At the r2SCAN on r2SCAN+rVV10 geometries level, a C atom (in C11H10Co2O5; bonded to O and Co; one of 5 alike) of the adsorbed product of the step CCTBA → CO* + C11H10Co2O5* (CCTBA dissociates at its Co-C bond) on bare α-Al2O3(0001) (coverage 0.73 per nm²) (remark: the product may have lower forms; less sure, as electrons probably drifted into a level that the hole pulls down) shows a Bader charge of C (with the core hole, counting its charge) of 0.31 e and an adsorbate's gain of Bader electrons with the core hole (which overstates the charge transfer) of 0.17.
At the HSE06 on r2SCAN geometries level, an O atom (neighbours Ga at 1.83 Å (which has 4 O), Zn at 1.98 Å (5 O), Zn at 2.02 Å (4 O), In at 2.24 Å (6 O); 2.24 Å from the defect) at an O vacancy (charge +2; the missing O was bonded to 2 Ga and 2 Zn; nearest metals Ga at 2.1 Å, Zn at 2.2 Å, Zn at 2.3 Å, Ga at 2.4 Å and In at 3.4 Å) in amorphous InGaZnO4 (cooled at 3 K/ps) (remark: such values missed their lab check; a learned potential made the glass) shows a quadrupole coupling C_Q of ¹⁷O of -3.00 MHz and a field-gradient asymmetry η of 0.80.
According to PBEsol ΔSCF on r2SCAN+rVV10 geometries, a Ta atom (bonded to 5 F, and to O of the surface) of intact adsorbed TaF5 on Si(100)(2×1) with 0.5 ML OH and 0.5 ML H paired on each dimer, with OH confined to one side of the row (coverage 0.85 per nm²) (remark: not checked against measurements; the surface is metastable, as it has a lower form; less sure, as electrons probably drifted into a level that the hole pulls down; less sure for a transition metal in a compound) has a core-level Ta 4f7/2 binding-energy shift (relative to Ta bonded to 5 F in gaseous TaF5) of -3.78 eV.
At the r2SCAN+rVV10 level, a wurtzite Al0.67Sc0.33N(0001) thin-film capacitor with its top and bottom Mo(110) electrodes shorted together (8 cation planes thick, ordered alloy with zigzag chains of the rarer cation, bcc Mo strained to fit the film, abrupt single-domain model, with Hf in place of all the outermost cations at its top interface, polarized toward the top interface, at the interface that the polarization points away from) (remark: not checked against measurements) shows an areal density of contacts from the film's N to the electrode's Mo of 19.3 per nm², a shortest length of contacts from the film's N to the electrode's Mo of 2.07 Å, a mean length of contacts from the film's N to the electrode's Mo of 2.33 Å, an areal density of contacts from the film's Al to the electrode's Mo of 13.3 per nm², a shortest length of contacts from the film's Al to the electrode's Mo of 2.66 Å and a mean length of contacts from the film's Al to the electrode's Mo of 2.92 Å.
At the r²SCAN level, Mn_i diffusion in iridium oxide (P42/mnm, no. 136) shows a Bader charge of Mn (at the transition state) of 1.51 e, a magnetic moment of Mn (at the transition state) of 3.62 μB, a relaxation volume (at the transition state) of 11.5 Å³, a shortest Mn-O distance (at the transition state) of 1.87 Å and a shortest Mn-Ir distance (at the transition state) of 2.41 Å.
At the PBEsol on HSE06 geometries level, a pair made of substitutional titanium on the hafnium site and substitutional carbon on the oxygen site (Ti_Hf–C_O) in ordered Hf0.5Zr0.5O2 (Pc, no. 7) (polar orthorhombic phase, Hf and Zr in alternate (001) planes, charge -1, spin 1/2, on the O site with 2 Hf and 1 Zr at a mean 2.11 Å, about C1 symmetry, nucleus: O with 2 Hf at 2.04 to 2.15 Å and 1 Zr at 2.15 Å, 2.72 Å from the atom with the most spin) (remark: this charge is never the stable one) shows an isotropic ¹⁷O hyperfine coupling a of -14.4 MHz, an axial ¹⁷O hyperfine coupling b (A∥ = a + 2b) of -7.09 MHz, a quadrupole coupling eQVzz/h of ¹⁷O of 1.39 MHz and a net spin on the atom (in its Voronoi cell) of 0.048 electrons.
At the r²SCAN level, boundary diffusion of Si in hcp Ru along the (10-12)[1-210] symmetric tilt boundary (remark: this method missed its lab check) shows a segregation energy from its most stable site in bulk Ru (negative if bound) of -1.07 eV.
At the LAK ΔSCF on r2SCAN geometries level, the nearest metal to an H on metal at an O vacancy holding one H (charge +1) in a-InGaZnO (In:Ga:Zn = 3:1:1) (remark: not checked against measurements; a learned potential made the glass) shows a scatter (1σ) of the core-level Zn 2p binding-energy shift (over 6 sites where that is Zn) of 0.25 eV.
At the r2SCAN+rVV10 level, the reaction Sr-O + HF → Sr-F + H-O of one molecule with one Sr-O bond in amorphous SrTiO3 (at one 2.66 Å bond picked for a low transition state, with the attacked Sr bonded to 7 O, and the leaving O to 1 Ti and 3 Sr at angles of 81°, 107° and 136° to the bond, before the molecule comes) (remark: a learned potential made the glass) shows a Bader charge of the attacked Sr of 1.60 e and a Bader charge of the leaving O of -1.29 e.
According to r²SCAN, C on O's site next to C on O's site in monoclinic ZrO2 (P21/c) (charge 0, on the O site with 4 Zr at 2.15 to 2.27 Å and the O site with 3 Zr at 2.05 to 2.16 Å) (remark: such values missed their lab check) has an initial-state O 1s binding-energy shift from the perfect crystal (one atom 2.7 Å from the defect's centre) of -0.20 eV, an initial-state O 1s binding-energy shift from the perfect crystal (one atom 2.9 Å from the defect's centre, the lower in value of 2 sorts there) of -0.14 eV, an initial-state O 1s binding-energy shift from the perfect crystal (one atom 2.9 Å from the defect's centre, the higher in value of 2 sorts there) of -0.06 eV, an initial-state O 1s binding-energy shift from the perfect crystal (one atom 3.0 Å from the defect's centre) of -0.03 eV, an initial-state O 1s binding-energy shift from the perfect crystal (one atom 3.2 Å from the defect's centre) of 0.09 eV and an initial-state O 1s binding-energy shift from the perfect crystal (mean over 2 atoms 3.3 Å from the defect's centre) of 0.03 eV.
At the harmonic transition-state theory on r2SCAN+rVV10//rev-vdW-DF2 level, the reaction Hf(N(CH3)2)(Cp)* → Hf(Cp)* + N(CH3)2* on Hf/N-terminated HfN(100) (remark: the same calculation in rev-vdW-DF2 missed its lab check on barriers) shows a log10 of the forward rate constant in s⁻¹ (200 °C) of -4.9, a log10 of the forward rate constant in s⁻¹ (300 °C) of -1.7, a log10 of the forward rate constant in s⁻¹ (400 °C) of 0.5 and a log10 of the backward rate constant in s⁻¹ (300 °C, per site at unit coverages) of 5.8.
At the r2SCAN-D4/SMD//B3LYP-D4 level, the aqueous oxidation of the Si-Ge bond of Si(GeH3)(OH)2-GeH3 (a cluster model of SiGe) by H2SO5 (3 further explicit waters, etchant at 1 mol/L, its parts already together, multistep oxidation) (remark: this method missed its lab check) shows a Gibbs energy of the reactant complex relative to the separated reactants (25 °C) of 5.3 kJ/mol, a Gibbs energy of the first transition state relative to the separated reactants (Si-O forms and H transfer, 25 °C) of 54.1 kJ/mol, a Gibbs energy of the intermediate relative to the separated reactants (adduct, 25 °C) of 39.4 kJ/mol, a Gibbs energy of the second transition state relative to the separated reactants (Ge-O forms, Si-Ge breaks, O-O breaks and 2 H transfers, 25 °C) of 43.4 kJ/mol and a Gibbs energy of the product complex relative to the separated reactants (25 °C) of -460.9 kJ/mol.